Computed values

La2InTe (space group R-3m) was studied in PBEsol, where its bulk modulus equals 52 GPa. Rb2AuBi (space group Cmcm, #63) was studied in PBEsol, where its elastic Debye temperature equals 95.69 K. Within r2SCAN+D4, C2HgN2Se2 (space group C2/m, #12) (on the lattice of C2HgN2S2) (remark: doubtful) is found to have a mean electron mass of 0.78 electron masses. Within PBEsol, Sc2GeSe4 (space group P1, #1) (P1 order with 50% unlike pairs) is found to have a volume of 23.3 Å³ per atom. Within r2SCAN, Sb2Ga2S5Se (space group C2, #5) is found to have a volume of 26.0 Å³ per atom. Within PBEsol, LiLu2NbO6 (space group P2_1/c, #14) (+1.6% biaxial strain in the (010) plane) is found to have a computed smallest direct gap of 3.595 eV. Within r2SCAN, MgZn3STe3 (space group Amm2, #38) (+2% uniaxial strain along [100]) is found to have a hole mass (harmonic mean over directions) of 0.335 m_e, an energy relative to the unstrained cell of 1.796 meV/atom and a uniaxial stress, positive in tension of 1.049 GPa. Within PBEsol+D3(BJ), C20H14S2 (space group P2_1/c, #14) (at 3 GPa) is found to have a computed smallest direct gap of 0.913 eV.